Calculated properties

1. orthorhombic AlCo2Cu2Rh in #44: PET-OMat-S (machine-learned potential) formation energy -0.02 eV/atom
2. FePd2Co2Pt4 in Cm: r2SCAN formation energy -0.16 eV/atom
3. VPd3 in P63/mmc: PBEsol formation energy -0.26 eV/atom
4. monoclinic Mo5Ru in #12: r²SCAN+rVV10 (remark: doubtful: it includes the strain energy of another functional's geometry) formation energy 0.27 eV/atom